HSE06 predicts that monoclinic LiGeBiSe3 in Cm has a formation energy of -0.55 eV per atom. mBEEF gives hexagonal CrP2 in P63/mmc a formation energy of -0.17 eV per atom. PBEsol predicts that orthorhombic CSi5 in C222 has a formation energy of 0.18 eV per atom. PBEsol predicts that tetragonal Bi3FeRh4La2 in P-4m2 (remark: not the ground state) has a formation energy of -0.41 eV per atom. BEEF-vdW gives CaScCuS3 in Cmcm a formation energy of -1.65 eV per atom. MS0 predicts that monoclinic Cr2Ag2O7 in C2/m (remark: doubtful: it includes the strain energy of another functional's geometry) has a formation energy of -1.25 eV per atom. In the lab, Cr2Ag2O7 (P-1) shows a formation enthalpy of -1218 kJ/mol (298 K). r2SCAN gives hexagonal BiIn in P63/mmc a formation energy of 0.04 eV per atom. mBEEF predicts that trigonal Nb2ZrHfN4 in P3m1 (remark: doubtful: it includes the strain energy of another functional's geometry) has a formation energy of -1.10 eV per atom. HSE06 predicts that PbCdSn2Te4 in P2/m has a formation energy of -0.33 eV per atom. HSE06 gives tetragonal Ga3Ag4MgCa2 in P-4m2 (remark: doubtful: it includes the strain energy of another functional's geometry) a formation energy of -0.26 eV per atom. PBEsol gives La2Sc2HfZrPt4 in C222 a formation energy of -0.94 eV per atom. PBEsol gives trigonal ZnCdMg2S4 in P3m1 a formation energy of -1.05 eV per atom. r2SCAN gives monoclinic MgCa3Si6 in Pm a formation energy of -0.13 eV per atom. PBEsol predicts that Mg3MnO4 in Pmmm has a formation energy of -2.37 eV per atom. MACE-MPA-0 (machine-learned potential) gives tetragonal AuCuCs2Cl2Br4 in I4/mmm a formation energy of -1.14 eV per atom. HSE06 gives SnGeSeTe in Pmmm (remark: doubtful: it includes the strain energy of another functional's geometry) a formation energy of -0.14 eV per atom.